Computed values

- rock-salt europium telluride: HSE06 zone-center TO phonon frequency 101 1/cm [lab value: zone-centre TO phonon = 102.3 cm⁻¹ (IR measurements)]